DFT results

Q: What does VASP (PBE, half hole) give for the oxygen-bridged dimer H₃CO–Si(CH₂)(O)–O–Si–CCH at a strain of +2%?
A: The ΔEB(O 1s) is 0.47 eV and the Si 2p binding energy shift of the right atom is 1.35 eV.

Q: What does VASP (PBE, half hole) give for the H₃CO-Si(O)(O)-Si-CH₃ dimer structure at ε = +0.5%?
A: The ΔEB(O 1s) is 0.65 eV, the Si 2p binding energy shift of the left atom is 2.78 eV and the Si 2p binding energy shift of the right atom is 0.57 eV.

Task: estimate the Quantum ESPRESSO (PBE, equivalent core) result for the dimer configuration F-Si-CH₂-Si(O)(O)-F with +1% applied strain.
Answer: ΔEB(O 1s) -0.36 eV and Si 2p binding energy shift of the right atom 3.75 eV

Q: What does VASP (PBE, half hole) give for the H₂N–Si–O–Si–F surface dimer under +0.5% strain?
A: The ΔEB(O 1s) is -0.91 eV and the Si 2p binding energy shift of the right atom is 1.99 eV.

Task: estimate the VASP (PBE, half hole) result for H2N–Si–O–Si(O)(O)–F dimers at +0.5% strain.
Answer: ΔEB(O 1s) -0.18 eV and Si 2p binding energy shift of the right atom 4.17 eV

Task: estimate the Quantum ESPRESSO (PBE, equivalent core) result for the F–Si(O)–Si–H dimer structure subjected to −1% applied strain.
Answer: ΔEB(O 1s) -1.18 eV and Si 2p binding energy shift of the left atom 1.55 eV

Q: What does VASP (PBE, initial state) give for HO–Si(O)–S–Si–OH dimers at +0.5% strain?
A: The ΔEB(O 1s) is -0.64 eV, the Si 2p binding energy shift of the left atom is 0.70 eV and the Si 2p binding energy shift of the right atom is 0.95 eV.

Task: estimate the r2SCAN ΔSCF with a full core hole result for a surface with H₃CO–Si(O)(O)–Si–OH dimers.
Answer: ΔEB(O 1s) 0.26 eV, Si 2p binding energy shift of the left atom 2.49 eV and Si 2p binding energy shift of the right atom 0.97 eV